We ran r²SCAN+U on MoP2O7 (space group Pa-3) and found that its Bader partial charge averaged over Mo sites is 2.61 e, its Bader partial charge averaged over P sites is 3.94 e and its Bader partial charge averaged over O sites is -1.50 e.
When Sr6AgN (space group C2/m) is calculated with r²SCAN+rVV10, the Bader partial charge averaged over Sr sites is 0.71 e, the Bader partial charge averaged over Ag sites is -2.14 e and the Bader partial charge averaged over N sites is -2.09 e.